Relaxed structures from a DFT study of Fe on Si's site at the Si core of the basal 30° Shockley partial in SiC (P63mc)

They can include metastable forms and reference structures, such as a clean host or a free molecule. Learned potentials proposed many of the starting structures, and made any amorphous part.

The defect in the perfect supercell (C448FeSi447, charge -1, net moment 5 μB), relaxed in r2SCAN:
896
Lattice="18.6574 -20.1532 -1.5388 18.6574 20.1532 1.5388 0 0 12.3107" pbc="T T T"
Fe 18.656 -20.149 -1.539
Si 17.772 -17.628 -0.006
C 17.762 -15.723 0.011
Si 15.992 -15.113 0.002
Si 21.324 -15.113 -0.001
C 15.989 -13.222 0
C 21.325 -13.222 0.002
Si 14.215 -12.595 0
Si 19.545 -12.597 -0.001
Si 24.876 -12.597 0
C 14.214 -10.699 0
C 19.546 -10.699 0
C 24.877 -10.701 0
Si 10.661 -10.078 0
Si 15.992 -10.078 0
Si 21.323 -10.078 0
Si 26.653 -10.078 0
C 10.661 -8.189 0
C 15.992 -8.188 0
C 21.323 -8.188 0
C 26.653 -8.189 0
Si 7.107 -7.558 0
Si 12.438 -7.558 0
Si 17.769 -7.558 0
Si 23.1 -7.558 0
Si 28.43 -7.558 0
C 7.11 -5.665 0
C 12.439 -5.663 0
C 17.769 -5.663 0
C 23.099 -5.663 0
C 28.43 -5.664 0
Si 5.331 -5.039 0
Si 10.662 -5.04 0
Si 15.992 -5.04 0
Si 21.323 -5.04 0
Si 26.654 -5.04 0
Si 31.986 -5.038 0
C 5.334 -3.153 0
C 10.663 -3.151 0
C 15.993 -3.151 0
C 21.323 -3.151 0
C 26.652 -3.151 0
C 31.983 -3.151 0
Si 3.552 -2.521 0
Si 8.885 -2.52 0
Si 14.216 -2.52 0
Si 19.546 -2.52 0
Si 24.877 -2.52 0
Si 30.209 -2.519 0
C 35.421 -0.668 0
C 3.558 -0.628 0
C 8.888 -0.625 0
C 14.216 -0.625 0
C 19.546 -0.625 0
C 24.875 -0.625 0
C 30.202 -0.625 0
Si 5.327 -0.004 0
Si 10.662 -0.002 0
Si 15.992 -0.002 0
Si 21.323 -0.002 0
Si 26.653 -0.002 0
Si 31.985 -0.004 0
C 18.656 -18.264 1.539
Si 20.431 -17.638 1.535
C 15.1 -15.739 1.54
C 20.434 -15.737 1.538
Si 18.655 -15.113 1.54
C 13.325 -13.227 1.539
C 18.659 -13.222 1.541
C 23.989 -13.227 1.539
Si 16.881 -12.596 1.539
Si 22.211 -12.596 1.54
C 11.549 -10.701 1.539
C 16.88 -10.699 1.539
C 22.212 -10.699 1.54
Si 13.327 -10.078 1.539
Si 18.658 -10.078 1.539
Si 23.988 -10.078 1.539
C 7.996 -8.19 1.539
C 13.327 -8.188 1.539
C 18.657 -8.188 1.539
C 23.988 -8.189 1.539
C 29.318 -8.19 1.539
Si 9.773 -7.558 1.539
Si 15.104 -7.558 1.539
Si 20.434 -7.558 1.539
Si 25.765 -7.558 1.539
C 9.774 -5.664 1.539
C 15.104 -5.663 1.539
C 20.434 -5.663 1.539
C 25.765 -5.663 1.539
C 31.095 -5.664 1.539
Si 7.996 -5.039 1.539
Si 13.327 -5.04 1.539
Si 18.657 -5.04 1.539
Si 23.988 -5.04 1.539
Si 29.32 -5.039 1.539
C 7.999 -3.152 1.539
C 13.328 -3.151 1.539
C 18.658 -3.151 1.539
C 23.987 -3.151 1.539
C 29.317 -3.151 1.539
Si 6.219 -2.52 1.539
Si 11.55 -2.52 1.539
Si 16.881 -2.52 1.539
Si 22.211 -2.52 1.539
Si 27.542 -2.52 1.539
Si 32.874 -2.517 1.541
C 6.224 -0.625 1.539
C 11.552 -0.625 1.539
C 16.881 -0.625 1.539
C 22.21 -0.625 1.539
C 27.539 -0.625 1.539
Si 2.663 -0.008 1.545
Si 7.997 -0.002 1.539
Si 13.327 -0.002 1.539
Si 18.657 -0.002 1.539
Si 23.988 -0.002 1.539
Si 29.318 -0.002 1.539
Si 34.644 -0.008 1.533
C 2.667 1.889 1.539
C 7.998 1.887 1.539
C 13.328 1.887 1.539
C 18.658 1.887 1.539
C 23.987 1.887 1.539
C 29.317 1.887 1.539
C 34.647 1.889 1.54
Si 4.438 2.516 1.539
Si 9.773 2.518 1.539
Si 15.104 2.518 1.539
Si 20.434 2.518 1.539
Si 25.765 2.518 1.539
Si 31.097 2.517 1.539
C 4.445 4.414 1.54
C 9.774 4.413 1.539
C 15.104 4.412 1.539
C 20.434 4.412 1.539
C 25.764 4.413 1.539
C 31.095 4.413 1.539
Si 7.995 5.036 1.539
Si 13.327 5.036 1.539
Si 18.658 5.037 1.539
Si 23.988 5.037 1.539
Si 29.32 5.036 1.539
C 7.997 6.926 1.539
C 13.327 6.924 1.539
C 18.657 6.924 1.539
C 23.988 6.925 1.539
C 29.318 6.926 1.539
Si 11.55 7.556 1.539
Si 16.881 7.556 1.539
Si 22.211 7.557 1.539
Si 27.542 7.556 1.539
C 16.88 9.449 1.539
C 22.211 9.45 1.539
C 11.55 9.45 1.539
C 27.541 9.451 1.539
Si 13.327 10.075 1.539
Si 18.657 10.075 1.539
Si 23.988 10.075 1.539
C 13.326 11.962 1.539
C 18.657 11.96 1.539
C 23.989 11.961 1.539
Si 15.104 12.595 1.539
Si 20.434 12.596 1.539
C 15.102 14.486 1.539
C 20.434 14.486 1.539
Si 18.657 15.122 1.539
C 18.657 17.005 1.539
Si 16.868 17.639 1.539
C 0.946 -0.667 1.635
C 32.853 -0.624 1.551
Si 17.771 -17.637 3.074
C 17.768 -15.738 3.079
Si 15.992 -15.118 3.077
Si 21.32 -15.118 3.076
C 15.992 -13.226 3.078
C 21.323 -13.226 3.078
Si 14.216 -12.597 3.077
Si 19.546 -12.595 3.078
Si 24.876 -12.597 3.078
C 14.215 -10.701 3.078
C 19.547 -10.699 3.078
C 24.877 -10.701 3.078
Si 10.661 -10.078 3.078
Si 15.992 -10.078 3.078
Si 21.323 -10.078 3.078
Si 26.653 -10.078 3.078
C 10.662 -8.189 3.078
C 15.992 -8.188 3.078
C 21.323 -8.188 3.078
C 26.653 -8.189 3.078
Si 7.107 -7.558 3.078
Si 12.438 -7.558 3.078
Si 17.769 -7.558 3.078
Si 23.1 -7.558 3.078
Si 28.43 -7.558 3.078
C 7.109 -5.664 3.078
C 12.439 -5.663 3.078
C 17.769 -5.663 3.078
C 23.099 -5.663 3.077
C 28.429 -5.664 3.078
Si 5.33 -5.039 3.077
Si 10.662 -5.04 3.078
Si 15.992 -5.04 3.078
Si 21.323 -5.04 3.077
Si 26.654 -5.04 3.078
Si 31.984 -5.039 3.078
C 5.334 -3.152 3.078
C 10.663 -3.151 3.078
C 15.993 -3.151 3.078
C 21.322 -3.151 3.078
C 26.652 -3.151 3.078
C 31.981 -3.153 3.079
Si 3.554 -2.516 3.075
Si 8.885 -2.52 3.078
Si 14.216 -2.52 3.078
Si 19.546 -2.52 3.078
Si 24.876 -2.52 3.078
Si 30.207 -2.52 3.079
C 3.575 -0.623 3.085
C 8.888 -0.625 3.078
C 14.217 -0.625 3.078
C 19.546 -0.625 3.077
C 24.874 -0.625 3.078
C 30.198 -0.625 3.082
C 35.535 -0.628 3.078
Si 0.008 -0.008 3.075
Si 5.338 -0.002 3.082
Si 10.662 -0.002 3.078
Si 15.993 -0.002 3.078
Si 21.322 -0.002 3.078
Si 26.652 -0.002 3.078
Si 31.977 -0.002 3.081
C 5.335 1.888 3.078
C 10.663 1.887 3.078
C 15.993 1.887 3.078
C 21.322 1.887 3.078
C 26.652 1.887 3.078
C 31.98 1.889 3.08
Si 7.107 2.518 3.078
Si 12.438 2.518 3.078
Si 17.769 2.518 3.078
Si 23.1 2.518 3.078
Si 28.431 2.518 3.078
Si 33.763 2.516 3.074
C 7.11 4.414 3.078
C 12.439 4.413 3.078
C 17.769 4.412 3.078
C 23.099 4.412 3.078
C 28.429 4.413 3.078
Si 5.33 5.035 3.078
Si 10.661 5.036 3.078
Si 15.992 5.037 3.078
Si 21.323 5.037 3.077
Si 26.654 5.036 3.078
Si 31.984 5.036 3.078
C 10.662 6.925 3.078
C 15.992 6.924 3.078
C 21.323 6.924 3.078
C 26.653 6.925 3.078
Si 8.884 7.556 3.078
Si 14.215 7.556 3.078
Si 19.546 7.557 3.078
Si 24.877 7.556 3.078
Si 30.207 7.556 3.078
C 14.215 9.45 3.078
C 19.546 9.449 3.078
C 8.885 9.451 3.078
C 24.877 9.45 3.078
Si 10.661 10.075 3.078
Si 15.992 10.075 3.078
Si 21.323 10.075 3.078
Si 26.653 10.075 3.078
C 15.992 11.961 3.078
C 21.323 11.962 3.078
Si 12.439 12.595 3.078
Si 17.769 12.596 3.077
Si 23.1 12.594 3.078
C 17.768 14.486 3.078
C 23.103 14.485 3.078
Si 15.992 15.113 3.08
Si 21.324 15.113 3.077
C 15.988 16.991 3.083
C 21.33 16.991 3.077
Si 19.551 17.639 3.087
C 18.655 -18.263 4.616
Si 20.433 -17.638 4.616
C 15.102 -15.74 4.616
C 20.434 -15.739 4.616
Si 18.656 -15.118 4.616
C 13.326 -13.227 4.617
C 18.658 -13.226 4.616
C 23.989 -13.227 4.616
Si 16.881 -12.597 4.616
Si 22.211 -12.597 4.616
C 11.55 -10.702 4.617
C 16.881 -10.7 4.616
C 22.212 -10.701 4.616
Si 13.327 -10.079 4.617
Si 18.658 -10.078 4.617
Si 23.988 -10.079 4.616
C 7.996 -8.19 4.617
C 13.327 -8.189 4.617
C 18.657 -8.188 4.617
C 23.988 -8.189 4.616
C 29.318 -8.19 4.616
Si 9.773 -7.558 4.617
Si 15.104 -7.558 4.617
Si 20.434 -7.558 4.616
Si 25.765 -7.559 4.616
C 9.774 -5.664 4.617
C 15.104 -5.663 4.617
C 20.434 -5.663 4.616
C 25.764 -5.664 4.616
C 31.094 -5.665 4.617
Si 7.996 -5.039 4.617
Si 13.327 -5.04 4.617
Si 18.657 -5.04 4.616
Si 23.988 -5.04 4.616
Si 29.319 -5.04 4.617
C 7.999 -3.152 4.617
C 13.328 -3.151 4.616
C 18.658 -3.151 4.616
C 23.987 -3.151 4.616
C 29.316 -3.152 4.617
Si 6.22 -2.519 4.616
Si 11.551 -2.52 4.617
Si 16.881 -2.52 4.617
Si 22.211 -2.52 4.616
Si 27.541 -2.52 4.617
Si 32.872 -2.52 4.617
C 0.886 -0.623 4.63
C 6.229 -0.625 4.619
C 11.553 -0.625 4.616
C 16.881 -0.625 4.617
C 22.21 -0.625 4.616
C 27.537 -0.625 4.618
C 32.868 -0.625 4.618
Si 2.665 -0.005 4.615
Si 8 -0.002 4.618
Si 13.328 -0.002 4.616
Si 18.657 -0.002 4.616
Si 23.987 -0.002 4.616
Si 29.315 -0.002 4.618
Si 34.651 -0.004 4.613
C 2.666 1.887 4.616
C 7.999 1.887 4.617
C 13.328 1.887 4.616
C 18.658 1.887 4.616
C 23.987 1.887 4.616
C 29.316 1.888 4.617
C 34.648 1.888 4.616
Si 4.44 2.516 4.616
Si 9.773 2.518 4.617
Si 15.104 2.518 4.616
Si 20.434 2.518 4.616
Si 25.765 2.518 4.616
Si 31.096 2.518 4.617
C 4.443 4.413 4.616
C 9.774 4.413 4.617
C 15.104 4.412 4.616
C 20.434 4.412 4.616
C 25.764 4.413 4.616
C 31.093 4.414 4.617
Si 7.996 5.036 4.617
Si 13.327 5.036 4.617
Si 18.658 5.037 4.616
Si 23.988 5.037 4.616
Si 29.319 5.036 4.617
C 7.997 6.926 4.617
C 13.327 6.925 4.617
C 18.657 6.924 4.616
C 23.988 6.925 4.616
C 29.318 6.926 4.617
Si 11.55 7.556 4.617
Si 16.881 7.556 4.616
Si 22.211 7.557 4.616
Si 27.542 7.556 4.617
C 16.881 9.449 4.617
C 22.211 9.45 4.617
C 11.55 9.45 4.617
C 27.542 9.451 4.617
Si 13.326 10.075 4.616
Si 18.657 10.075 4.616
Si 23.988 10.075 4.617
C 13.326 11.962 4.617
C 18.657 11.961 4.617
C 23.989 11.962 4.617
Si 15.103 12.594 4.617
Si 20.434 12.596 4.617
C 15.101 14.485 4.618
C 20.434 14.487 4.617
Si 18.655 15.113 4.617
C 18.654 16.991 4.621
Si 16.881 17.632 4.614
Si 17.771 -17.637 6.158
C 17.768 -15.738 6.154
Si 15.992 -15.118 6.156
Si 21.32 -15.118 6.157
C 15.992 -13.226 6.155
C 21.323 -13.226 6.155
Si 14.216 -12.597 6.156
Si 19.546 -12.595 6.155
Si 24.876 -12.597 6.155
C 14.215 -10.701 6.155
C 19.547 -10.699 6.155
C 24.877 -10.701 6.155
Si 10.661 -10.078 6.155
Si 15.992 -10.078 6.155
Si 21.323 -10.078 6.155
Si 26.653 -10.079 6.155
C 10.662 -8.189 6.155
C 15.992 -8.188 6.155
C 21.323 -8.188 6.155
C 26.653 -8.19 6.155
Si 7.107 -7.558 6.155
Si 12.438 -7.558 6.155
Si 17.769 -7.558 6.155
Si 23.1 -7.558 6.155
Si 28.43 -7.559 6.155
C 7.108 -5.664 6.155
C 12.439 -5.663 6.155
C 17.769 -5.663 6.155
C 23.099 -5.663 6.155
C 28.429 -5.664 6.155
Si 5.329 -5.038 6.155
Si 10.662 -5.04 6.155
Si 15.992 -5.04 6.155
Si 21.323 -5.04 6.155
Si 26.653 -5.04 6.155
Si 31.984 -5.039 6.155
C 5.332 -3.151 6.155
C 10.664 -3.151 6.155
C 15.993 -3.151 6.155
C 21.322 -3.151 6.155
C 26.651 -3.152 6.155
C 31.981 -3.152 6.155
Si 3.552 -2.518 6.155
Si 8.886 -2.52 6.155
Si 14.216 -2.52 6.155
Si 19.546 -2.52 6.155
Si 24.876 -2.52 6.155
Si 30.207 -2.52 6.155
C 3.558 -0.624 6.155
C 8.892 -0.625 6.155
C 14.217 -0.625 6.155
C 19.546 -0.625 6.155
C 24.873 -0.625 6.155
C 30.203 -0.625 6.155
C 35.534 -0.625 6.155
Si 0 -0.001 6.155
Si 5.332 -0.003 6.155
Si 10.664 -0.002 6.155
Si 15.993 -0.002 6.155
Si 21.322 -0.002 6.155
Si 26.651 -0.002 6.155
Si 31.984 -0.002 6.155
C 5.332 1.887 6.155
C 10.664 1.887 6.155
C 15.993 1.887 6.155
C 21.322 1.887 6.155
C 26.651 1.887 6.155
C 31.982 1.888 6.155
Si 7.107 2.517 6.155
Si 12.439 2.518 6.155
Si 17.769 2.518 6.155
Si 23.099 2.518 6.155
Si 28.429 2.518 6.155
Si 33.763 2.516 6.155
C 7.109 4.413 6.155
C 12.44 4.413 6.155
C 17.769 4.412 6.155
C 23.099 4.412 6.155
C 28.428 4.414 6.155
Si 5.329 5.035 6.155
Si 10.662 5.036 6.155
Si 15.992 5.036 6.155
Si 21.323 5.037 6.155
Si 26.653 5.037 6.155
Si 31.984 5.036 6.155
C 10.662 6.925 6.155
C 15.992 6.924 6.155
C 21.323 6.924 6.155
C 26.653 6.925 6.155
Si 8.884 7.556 6.155
Si 14.215 7.556 6.155
Si 19.546 7.556 6.155
Si 24.877 7.557 6.155
Si 30.208 7.556 6.155
C 14.215 9.45 6.155
C 19.546 9.449 6.155
C 8.885 9.451 6.155
C 24.876 9.45 6.155
Si 10.661 10.075 6.155
Si 15.992 10.074 6.155
Si 21.323 10.076 6.155
Si 26.653 10.075 6.155
C 15.991 11.96 6.156
C 21.323 11.962 6.155
Si 12.438 12.595 6.155
Si 17.768 12.594 6.156
Si 23.099 12.596 6.155
C 17.767 14.484 6.157
C 23.1 14.489 6.155
Si 15.991 15.114 6.156
Si 21.321 15.117 6.154
C 15.989 17 6.156
C 21.323 17.003 6.154
Si 19.542 17.637 6.154
C 18.656 -18.264 7.694
Si 20.431 -17.638 7.698
C 15.1 -15.739 7.693
C 20.434 -15.737 7.695
Si 18.655 -15.113 7.693
C 13.325 -13.227 7.694
C 18.659 -13.221 7.692
C 23.989 -13.227 7.694
Si 16.881 -12.596 7.694
Si 22.211 -12.596 7.693
C 11.549 -10.701 7.694
C 16.88 -10.699 7.694
C 22.212 -10.699 7.693
Si 13.327 -10.078 7.694
Si 18.658 -10.078 7.694
Si 23.988 -10.078 7.694
C 7.996 -8.19 7.694
C 13.327 -8.188 7.694
C 18.657 -8.188 7.694
C 23.988 -8.189 7.694
C 29.318 -8.19 7.694
Si 9.773 -7.558 7.694
Si 15.104 -7.558 7.694
Si 20.434 -7.558 7.694
Si 25.765 -7.558 7.694
C 9.774 -5.664 7.694
C 15.104 -5.663 7.694
C 20.434 -5.663 7.694
C 25.764 -5.664 7.694
C 31.094 -5.665 7.694
Si 7.996 -5.039 7.694
Si 13.327 -5.04 7.694
Si 18.658 -5.04 7.694
Si 23.988 -5.04 7.694
Si 29.319 -5.04 7.694
C 7.999 -3.152 7.694
C 13.328 -3.151 7.694
C 18.658 -3.151 7.694
C 23.987 -3.151 7.694
C 29.316 -3.152 7.694
Si 6.22 -2.519 7.694
Si 11.551 -2.52 7.694
Si 16.881 -2.52 7.694
Si 22.211 -2.52 7.694
Si 27.541 -2.52 7.694
Si 32.872 -2.52 7.694
C 0.886 -0.623 7.681
C 6.229 -0.625 7.691
C 11.553 -0.625 7.694
C 16.881 -0.625 7.694
C 22.21 -0.625 7.694
C 27.537 -0.625 7.693
C 32.868 -0.625 7.693
Si 2.664 -0.005 7.696
Si 8 -0.002 7.693
Si 13.328 -0.002 7.694
Si 18.657 -0.002 7.694
Si 23.987 -0.002 7.694
Si 29.315 -0.002 7.693
Si 34.651 -0.004 7.697
C 2.666 1.887 7.695
C 7.999 1.888 7.694
C 13.328 1.887 7.694
C 18.658 1.887 7.694
C 23.987 1.887 7.694
C 29.316 1.888 7.693
C 34.648 1.888 7.694
Si 4.44 2.516 7.695
Si 9.773 2.518 7.694
Si 15.104 2.518 7.694
Si 20.434 2.518 7.694
Si 25.765 2.518 7.694
Si 31.096 2.518 7.694
C 4.443 4.413 7.694
C 9.774 4.413 7.694
C 15.104 4.412 7.694
C 20.434 4.412 7.694
C 25.764 4.413 7.694
C 31.093 4.414 7.694
Si 7.996 5.036 7.694
Si 13.327 5.036 7.694
Si 18.658 5.037 7.694
Si 23.988 5.037 7.694
Si 29.319 5.036 7.694
C 7.997 6.926 7.694
C 13.327 6.924 7.694
C 18.657 6.924 7.694
C 23.988 6.925 7.694
C 29.318 6.926 7.694
Si 11.55 7.556 7.694
Si 16.881 7.556 7.694
Si 22.211 7.557 7.694
Si 27.542 7.556 7.694
C 16.881 9.449 7.694
C 11.55 9.45 7.694
C 22.211 9.45 7.694
C 27.542 9.451 7.694
Si 13.327 10.075 7.694
Si 18.658 10.075 7.694
Si 23.988 10.076 7.694
C 13.326 11.962 7.694
C 18.658 11.96 7.694
C 23.988 11.963 7.694
Si 15.104 12.595 7.694
Si 20.434 12.596 7.694
C 15.102 14.487 7.694
C 20.434 14.489 7.694
Si 18.655 15.115 7.694
C 18.656 17 7.694
Si 16.88 17.634 7.694
Si 17.772 -17.628 9.239
C 17.762 -15.723 9.222
Si 15.992 -15.113 9.231
Si 21.324 -15.113 9.234
C 15.989 -13.222 9.233
C 21.325 -13.222 9.231
Si 14.215 -12.595 9.233
Si 19.545 -12.597 9.234
Si 24.876 -12.597 9.233
C 14.214 -10.699 9.233
C 19.546 -10.699 9.233
C 24.877 -10.701 9.233
Si 10.661 -10.078 9.233
Si 15.992 -10.078 9.233
Si 21.323 -10.078 9.233
Si 26.653 -10.078 9.233
C 10.662 -8.189 9.233
C 15.992 -8.188 9.233
C 21.323 -8.188 9.233
C 26.653 -8.19 9.233
Si 7.107 -7.558 9.233
Si 12.438 -7.558 9.233
Si 17.769 -7.558 9.233
Si 23.1 -7.558 9.233
Si 28.43 -7.558 9.233
C 7.109 -5.664 9.233
C 12.439 -5.663 9.233
C 17.769 -5.663 9.233
C 23.099 -5.663 9.233
C 28.429 -5.664 9.233
Si 5.33 -5.039 9.233
Si 10.662 -5.04 9.233
Si 15.992 -5.04 9.233
Si 21.323 -5.04 9.233
Si 26.654 -5.04 9.233
Si 31.984 -5.039 9.232
C 5.334 -3.152 9.232
C 10.663 -3.151 9.233
C 15.993 -3.151 9.233
C 21.322 -3.151 9.233
C 26.652 -3.151 9.233
C 31.981 -3.153 9.232
Si 3.554 -2.516 9.235
Si 8.885 -2.52 9.233
Si 14.216 -2.52 9.233
Si 19.546 -2.52 9.233
Si 24.876 -2.52 9.233
Si 30.207 -2.52 9.232
C 3.575 -0.623 9.225
C 8.888 -0.625 9.233
C 14.217 -0.625 9.233
C 19.546 -0.625 9.233
C 24.874 -0.625 9.233
C 30.198 -0.625 9.229
C 35.535 -0.628 9.232
Si 0.008 -0.008 9.236
Si 5.338 -0.002 9.229
Si 10.662 -0.002 9.233
Si 15.992 -0.002 9.233
Si 21.322 -0.002 9.233
Si 26.652 -0.002 9.233
Si 31.977 -0.002 9.229
C 5.335 1.888 9.232
C 10.663 1.887 9.233
C 15.993 1.887 9.233
C 21.322 1.887 9.233
C 26.652 1.887 9.233
C 31.98 1.889 9.231
Si 7.107 2.518 9.233
Si 12.438 2.518 9.233
Si 17.769 2.518 9.233
Si 23.1 2.518 9.233
Si 28.431 2.518 9.233
Si 33.763 2.516 9.236
C 7.11 4.414 9.232
C 12.439 4.413 9.233
C 17.769 4.412 9.233
C 23.099 4.412 9.233
C 28.429 4.413 9.233
Si 5.33 5.035 9.233
Si 10.661 5.036 9.233
Si 15.992 5.036 9.233
Si 21.323 5.037 9.233
Si 26.654 5.036 9.233
Si 31.984 5.036 9.233
C 10.662 6.925 9.233
C 15.992 6.924 9.233
C 21.323 6.924 9.233
C 26.653 6.925 9.233
Si 8.884 7.556 9.233
Si 14.215 7.556 9.233
Si 19.546 7.556 9.233
Si 24.877 7.556 9.233
Si 30.207 7.556 9.233
C 14.215 9.45 9.233
C 19.546 9.449 9.233
C 8.884 9.451 9.233
C 24.877 9.45 9.233
Si 10.661 10.075 9.233
Si 15.992 10.074 9.233
Si 21.323 10.076 9.233
Si 26.653 10.075 9.233
C 15.991 11.96 9.233
C 21.323 11.962 9.233
Si 12.438 12.595 9.233
Si 17.768 12.594 9.232
Si 23.099 12.596 9.233
C 17.767 14.484 9.232
C 23.1 14.489 9.233
Si 15.991 15.114 9.233
Si 21.321 15.117 9.234
C 15.989 17 9.232
C 21.323 17.003 9.234
Si 19.542 17.637 9.234
C 0.946 -0.667 10.676
C 18.657 -18.146 10.772
Si 20.427 -17.628 10.772
C 15.104 -15.737 10.772
C 20.447 -15.723 10.772
Si 18.657 -15.125 10.772
C 13.325 -13.226 10.772
C 18.657 -13.226 10.772
C 23.989 -13.227 10.772
Si 16.881 -12.597 10.772
Si 22.21 -12.596 10.772
C 11.549 -10.701 10.772
C 16.88 -10.699 10.772
C 22.212 -10.7 10.772
Si 13.326 -10.078 10.772
Si 18.658 -10.078 10.772
Si 23.988 -10.078 10.772
C 7.996 -8.19 10.772
C 13.326 -8.188 10.772
C 18.657 -8.188 10.772
C 23.988 -8.189 10.772
C 29.318 -8.19 10.772
Si 9.773 -7.558 10.772
Si 15.104 -7.558 10.772
Si 20.434 -7.558 10.772
Si 25.765 -7.558 10.772
C 9.774 -5.664 10.772
C 15.104 -5.663 10.772
C 20.434 -5.663 10.772
C 25.765 -5.664 10.772
C 31.095 -5.664 10.772
Si 7.996 -5.039 10.772
Si 13.327 -5.04 10.772
Si 18.658 -5.04 10.772
Si 23.988 -5.04 10.772
Si 29.32 -5.039 10.772
C 7.999 -3.152 10.772
C 13.328 -3.151 10.772
C 18.658 -3.151 10.772
C 23.987 -3.151 10.772
C 29.317 -3.151 10.772
Si 6.219 -2.52 10.772
Si 11.55 -2.52 10.772
Si 16.881 -2.52 10.772
Si 22.211 -2.52 10.772
Si 27.542 -2.52 10.772
Si 32.874 -2.517 10.77
C 6.224 -0.625 10.772
C 11.552 -0.625 10.772
C 16.881 -0.625 10.772
C 22.21 -0.625 10.772
C 27.539 -0.625 10.772
C 32.853 -0.624 10.759
Si 2.663 -0.008 10.765
Si 7.997 -0.002 10.772
Si 13.327 -0.002 10.772
Si 18.657 -0.002 10.772
Si 23.988 -0.002 10.772
Si 29.318 -0.002 10.771
Si 34.644 -0.008 10.778
C 2.667 1.889 10.772
C 7.998 1.887 10.772
C 13.328 1.887 10.772
C 18.658 1.887 10.772
C 23.987 1.887 10.772
C 29.317 1.887 10.772
C 34.647 1.889 10.771
Si 4.438 2.516 10.771
Si 9.773 2.518 10.772
Si 15.104 2.518 10.772
Si 20.434 2.518 10.772
Si 25.765 2.518 10.772
Si 31.097 2.517 10.772
C 4.445 4.414 10.771
C 9.774 4.413 10.772
C 15.104 4.412 10.772
C 20.434 4.412 10.772
C 25.764 4.413 10.772
C 31.095 4.413 10.772
Si 7.995 5.036 10.772
Si 13.327 5.036 10.772
Si 18.658 5.037 10.772
Si 23.988 5.037 10.772
Si 29.32 5.036 10.772
C 7.997 6.926 10.772
C 13.327 6.924 10.772
C 18.657 6.924 10.772
C 23.988 6.925 10.772
C 29.318 6.926 10.772
Si 11.55 7.556 10.772
Si 16.881 7.556 10.772
Si 22.211 7.557 10.772
Si 27.542 7.556 10.772
C 16.881 9.449 10.772
C 22.211 9.45 10.772
C 11.55 9.45 10.772
C 27.542 9.451 10.772
Si 13.326 10.075 10.772
Si 18.657 10.075 10.772
Si 23.988 10.075 10.771
C 13.326 11.962 10.772
C 18.657 11.961 10.772
C 23.989 11.962 10.771
Si 15.103 12.594 10.771
Si 20.434 12.596 10.772
C 15.101 14.485 10.77
C 20.434 14.487 10.772
Si 18.655 15.113 10.771
C 18.654 16.991 10.768
Si 16.881 17.632 10.774
C 5.332 1.887 12.311
C 10.663 1.887 12.311
C 15.993 1.887 12.311
C 21.322 1.887 12.311
C 26.652 1.887 12.311
C 31.983 1.888 12.311
Si 7.106 2.517 12.311
Si 12.438 2.518 12.311
Si 17.769 2.518 12.311
Si 23.1 2.518 12.311
Si 28.431 2.517 12.311
Si 33.766 2.516 12.311
C 7.109 4.413 12.311
C 12.439 4.413 12.311
C 17.769 4.412 12.311
C 23.099 4.412 12.311
C 28.429 4.413 12.311
Si 5.33 5.035 12.311
Si 10.661 5.036 12.311
Si 15.992 5.037 12.311
Si 21.323 5.037 12.31
Si 26.654 5.036 12.311
Si 31.987 5.035 12.311
C 10.662 6.925 12.311
C 15.992 6.924 12.311
C 21.323 6.924 12.31
C 26.653 6.925 12.311
Si 8.884 7.556 12.311
Si 14.215 7.556 12.311
Si 19.546 7.556 12.31
Si 24.877 7.556 12.31
Si 30.207 7.556 12.311
C 14.215 9.45 12.311
C 19.546 9.449 12.311
C 8.884 9.451 12.311
C 24.877 9.45 12.31
Si 10.661 10.075 12.311
Si 15.992 10.075 12.311
Si 21.323 10.075 12.311
Si 26.653 10.075 12.311
C 15.992 11.961 12.31
C 21.323 11.962 12.31
Si 12.439 12.595 12.311
Si 17.769 12.596 12.311
Si 23.1 12.594 12.311
C 17.768 14.486 12.311
C 23.103 14.485 12.31
Si 15.992 15.113 12.309
Si 21.324 15.113 12.311
C 15.988 16.991 12.305
C 21.33 16.991 12.311
Si 19.551 17.639 12.301
